DFT results

Q: What does r²SCAN give for the La-Pd-Pt-Sn compound La₂Pd₃PtSn₂ (space group No. 156)?
A: The Pt-site V_zz is 18.0 ×10²¹ V/m² and the quadrupole asymmetry parameter for platinum is 0.00.

Q: What does r2SCAN+rVV10 give for VOIBr₂ (space group No. 2)?
A: The energy above the hull (EAH) is 108 meV/atom, the cohesive energy E_c is 3.65 eV atom⁻¹, the crystal density is 4.58 g/cc and the formation energy per atom including spin-orbit coupling is -1.206 eV atom⁻¹.

Q: What does r2SCAN+rVV10 with HSE06 band edges give for a Pd (100) contact to 1L BiOCl (remark: this method failed a lab check: a barrier's change between two contacts, against spectra)?
A: The Schottky barrier height for electrons is -0.079 eV.

Task: estimate the r²SCAN result for the 193Ir Mössbauer resonance in titanium iridium aluminum nitride Ti₃IrAl₂N (space group No. 227).
Answer: quadrupole splitting ΔE_Q of Ir 1.16 mm/s, Ir-site V_zz 7.53 ×10²¹ V/m² and quadrupole asymmetry parameter for iridium 0.00

Task: estimate the r²SCAN result for the 197Au Mössbauer resonance in Sr-Au-Ga compound Sr₂AuGa (space group No. 11).
Answer: quadrupole splitting ΔE_Q of Au -4.02 mm/s, Au-site V_zz -37.3 ×10²¹ V/m² and quadrupole asymmetry parameter for gold 0.33

Q: What does r2SCAN with spin–orbit coupling give for Co2PdPt8 (space group C2/m)?
A: The Co orbital magnetic moment (spin quantization axis along [0.39 0 1]) is 0.063 Bohr magnetons, the Pd orbital magnetic moment (spin quantization axis along [0.39 0 1]) is -0.001 Bohr magnetons, the Co orbital magnetic moment (spin quantization axis along [−0.52 0 1]) is 0.047 Bohr magnetons and the Pd orbital magnetic moment (spin quantization axis along [−0.52 0 1]) is -0.004 Bohr magnetons.

Q: What does r²SCAN give for the 193Ir Mössbauer spectrum of Ba12IrAg6 (space group R-3)?
A: The quadrupole splitting ΔE_Q of Ir is -1.00 mm/s, the Ir-site V_zz is -6.51 ×10²¹ V/m² and the quadrupole asymmetry parameter for iridium is 0.00.

Task: estimate the r²SCAN result for PdAu2Sn2Sb2 (space group C2/m).
Answer: unsigned quadrupole coupling constant (QCC) of Au 103 MHz and highest pure quadrupole resonance frequency of gold 51.4 MHz